Computed values

TaWMoN3 (space group R3, No. 146), +0.75% biaxial strain in the (0001) plane by DFT-PBE -> softest optical mode frequency at q = 0 (negative if unstable) 148.5 cm^-1
BaFCl (space group P4/nmm, No. 129), -0.5% biaxial strain in the (100) plane by DFT-PBEsol -> unit-cell parameter c 7.122 Å, theoretical density 4.750 g/cm^3, mean NN distance 2.791 Å, minimum first-shell distance around F 2.612 Å, distance from fluorine to the furthest atom in its first coordination sphere 2.625 Å, out-of-plane strain ε⊥ for the (100) orientation 0.429 % [lab value: unstrained BaFCl (tetragonal, P4/nmm): density = 4.51 g/cm³ (291 K); unstrained BaFCl (E0_1 type, P4/nmm): a = 4.39, c = 7.23 Å]
In3B4P7 (space group Cm, No. 8), at 2 GPa by r2SCANh -> theoretical VBM–CBM gap 0.60 eV
Sb2Se3, isolated sheet, on the lattice of Sb2S3 by HSE03 -> VBM depth below vacuum 5.29 eV
LaLuCr2O6 (space group Pmc2_1, No. 26) by PBE+U -> cell volume per atom 11.7 Å3/atom
MgIrP2 (space group R3m, No. 160) by LAK -> DOS within ~0.2 eV of EF 0.432 states/eV per atom, average Fermi velocity 4.953 10⁵ m/s
Co (space group I4/mmm, No. 139) by MS2 -> magnetization M 1.85 μB per atom [lab value: Co (hcp, P63/mmc): saturation moment per atom = 1.715 μB (0 K)]
Ru3CoAl6 (space group P3m1), +1% uniaxial strain along [1-100] by DFT-PBEsol -> cell volume per atom 14.9 Å3/atom